Computed values

Task: estimate the r2SCAN ΔSCF on r2SCAN+rVV10 geometries result for an N atom (in N2, which has no bond to the surface; bonded to N; one of 2 alike) of reacted N2O (split into N2 (with no bond to the surface) and O (on Ga)) on bare GaAs(110) surface (0.74 nm⁻² coverage) (remark: not checked against measurements; other products may be lower).
Answer: initial-state (IS) contribution to the N 1s core-electron binding energy (CEBE) shift from N bound to another N atom in gaseous N2O 0.77 eV

Q: What does ωB97X-D3(BJ) give for gaseous MoO(OOH)F3?
A: The permanent dipole moment is 2.25 D.